Calculated properties

β-Ge3N4 [P63/m], +3.6% shear strain between [1-100] and [11-20] / r2SCAN meta-GGA / static dielectric constant: 9 [experiment: Ge3N4 (phase not stated): static permittivity 6.5 (film)]
Zn2SnSiO6 [R3] / r2SCAN meta-GGA / static dielectric constant: 17
SrMg2SbBi [P3m1] / DFT (PBEsol) (remark: doubtful) / static dielectric constant: 17
NaLi3TiS4 [P-43m] / r2SCAN meta-GGA / static dielectric constant: 6